Computed values

compound	space group	method	nearest-neighbour Ti–P distance [Å]	nearest-neighbour Sc–P distance [Å]
TiSc₂P₃	C2/m	DFT-r2SCAN	2.54	2.60